DFT results

formula & space group & system & functional & remark & result \\
\hline
Ge(110) with a full layer of F, one on each top Ge atom & - & etch step F(g) → F (on the site's own Ge), with the surface's Ge-Ge (the named bond) parted (the first reaction of F• near the Ge-Ge chain bond of (*Ge)(*GeF)GeF2; once the site has reacted with 1 F2), simulation cell with a 1.36 nm² cross-section parallel to the surface & HSE06-D3(BJ)//r²SCAN+rVV10 & not checked against measurements & product energy with respect to the separated reactants -3.04 eV \\
OH-terminated amorphous InGaZnO$_4$ (6.9 OH nm⁻²) & - & band of the bend of OH bonded to Ga and In (the highest in wavenumber of 3 such; 2 modes per cell) at the reacting site after the step O-H* + MoO2Cl2 → O-MoO2Cl* + HCl, cell covering 1.2 square nanometres & r²SCAN+rVV10 & not checked against measurements; one small patch, and a learned potential made the glass; the product may have lower forms & IR intensity per cell with the field normal to the surface 6.3 km/mol \\
cubic OsAl & Pm-3m & vacancy-mediated migration of Na, Os-site substitutional–vacancy pair, vacancy also on the Os site & RPBE on r²SCAN geometries & not checked against measurements & vacancy–solute binding energy, positive for attraction 0.39 eV \\
*HCHO → *CH$_2$ + *O on CH$_2$CHCH$_2$*-precovered Ir(111), 2.9 CH$_2$CHCH$_2$* nm⁻² & - & 1.03 nm² of surface per periodic cell & harmonic transition-state theory on optB88-vdW//rev-vdW-DF2 & the same calculation in rev-vdW-DF2 missed its lab check on clean surfaces' barriers & log10 k$_{fwd}$ (s⁻¹) at 200 °C 2.7; log10 k$_{fwd}$ (s⁻¹) at 300 °C 4.5; log10 k$_{fwd}$ (s⁻¹) at 400 °C 5.8; log₁₀(k_−1/s⁻¹), reverse step, per site with θ = 1 for each reacting adsorbate, T = 300 °C 1.9 \\
reaction Ru(EtCp)(dmpd)(g) + 10 O3(g) → Ru(s) + 14 CO2(g) + 8 H2(g) + 2 H2O(g) & - & dmpd: 2,4-dimethylpentadienyl & ωB97M-V with measured sublimation enthalpies & this method missed its lab check & enthalpy of reaction at 298 K -81.03 eV \\
α-quartz SiO2 & P3221 & Ga on Si's site next to interstitial Li, charge +1, spin 1/2, about C1 symmetry, nucleus: Si with 4 O at 1.60 to 1.64 Å, 3.8 Å from the atom with the most spin & r²SCAN on HSE06 geometries & HSE06, which gave the structure, may spread the hole too far & site spin magnetisation (Voronoi-cell integration) -0.002 electrons \\
fluorinated β-Ga$_2$O$_3$(010) with 2.9 terminal and 8.7 bridging F per nm² & - & surface F atom (bonded to Ga, and to Hf of the adsorbate; 0.3 Å below the adsorbate-free surface's top heavy atom; one of 3 alike) beside reacted HfCl4 (split into Cl3Hf (on F and Ga) and Cl (on Ga)), areal coverage of 0.73 per square nanometer & r²SCAN on r²SCAN+rVV10 geometries & the surface is metastable, as it has a lower form; other products may be lower & ground-state q$_{Bader}$(F) -0.75 e; Bader charge on core-ionised F, counting the hole's positive charge -0.02 e; spread of the F 1s initial-state shifts across like atoms (highest minus lowest) 0.10 eV \\
fluorinated m-HfO$_2$(001) with 7.6 bridging F/nm² & - & C atom (in C5HF6O2; bonded to 3 F and C; C-F 1.32 to 1.39 Å, C-C 1.55 Å) of reacted hexafluoroacetylacetone (enol) (split into C5HF6O2 (on Hf) and H (on O)), areal coverage of 0.95 per square nanometer & r²SCAN ΔSCF on r²SCAN+rVV10 geometries & its lab check passed, but had no case like this; one of several forms of this termination; the surface is metastable, as it has a lower form; other products may be lower; less sure, as electrons probably drifted into a level that the hole pulls down & C 1s binding energy (referenced to the vacuum level of the adsorbate-free surface, calibrated to one measured line) 298.44 eV \\
non-crystalline In-Ga oxide of metal composition In:Ga = 1:5 & - & O atom (neighbours Ga at 1.86 Å (which has 4 O), Ga at 1.89 Å (4 O), Ga at 1.95 Å (5 O)), non-defective cell, melt-quench realization 7, spectrum broadened by 1 eV, photon energies calibrated using the experimental ZnO peak & r²SCAN with half a core hole & not checked against measurements; a learned potential made the glass & cross section at the 1st of 3 maxima in the O K-edge NEXAFS spectrum 1.30 Mb; cross section at the 2nd of 3 maxima in the O K-edge NEXAFS 0.84 Mb; O K-edge XAS peak height (absolute cross section, 3rd of 3 peaks) 0.48 Mb \\
amorphous In-Ga-Zn-O (In:Ga:Zn = 3:1:1) & - & O atom (bonded to 3 In and 1 Zn at 1.96 to 2.18 Å), pristine, quenched model 6 & r²SCAN & such values missed their lab check; a learned potential made the glass & electric quadrupole coupling constant C_Q of the O-17 nucleus 1.77 MHz; EFG asymmetry parameter η 0.51 \\
cubic GaP & - & Mn dopant on a Ga site, charge 0, spin 2, about C3v symmetry, nucleus: P with 3 Ga at 2.34 to 2.35 Å and 1 Mn at 2.40 Å, 2.4 Å from the atom with the most spin, mean of 3 alike & r²SCAN on HSE06 geometries & - & site spin magnetisation (Voronoi-cell integration) -0.002 electrons \\
SiHCl$_2$/C54-TiSi$_2$(111) (Si termination, C$_6$H$_6$ precoverage 1.7 nm⁻²) & - & 1.82 nm² of surface per periodic cell & rev-vdW-DF2 & this method missed its lab check on clean surfaces & formation energy (gas-phase references: HCl, SiH$_4$, H$_2$) -2.55 eV \\